* CuZn(110)/TiB(101) interface: r2SCAN+rVV10 interfacial work of separation 3.04 J/m2, W_ad (capped at 2γ_metal) 3.04 J/m2, contact angle θ 28 °, film–substrate separation 1.53 Å
* cubic InAs(110) with a hexagonal Sm(0001) overlayer: r2SCAN+rVV10 with HSE06 band edges (remark: this method failed a lab check: a barrier's change between two metals on one substrate; 4f levels left out) Schottky barrier to the conduction band -0.60 eV, Schottky barrier to the valence band 0.90 eV
* β-AlIn0.25Ga0.75O3/β-(Al0.75In0.25)2O3 interface on β-Ga2O3(001): a dielectric-dependent hybrid + SOC (remark: this method failed a lab check: barrier for holes) ΔE_v (β-AlIn0.25Ga0.75O3 relative to β-(Al0.75In0.25)2O3) 0.158 eV
* orthorhombic PbZrO3(001)/hexagonal YCuO2(11-20): r2SCAN+rVV10 with HSE06 band edges ΔE_v (PbZrO3 relative to YCuO2) -0.82 eV, ΔE_c (PbZrO3 relative to YCuO2) -1.22 eV